First-principles data

When diffusion of the B interstitial or interstitialcy along the Σ3 (111)[1-10] symmetric tilt grain boundary in diamond-cubic Si (charge 0) is calculated with DFT (r2SCAN) (remark: not checked against measurements; a filled level lies in the conduction band, so the defect's own charge may not be the cell's), the segregation energy from the same defect in bulk Si (negative if bound) is -0.25 eV.